DFT results

| Compound | Symmetry | System | Theory | Surface energy [J/m2] |
|---|---|---|---|---|
| AgCu2AsTe4 | I-42m | (211) surface | r2SCAN+rVV10 | 0.4 |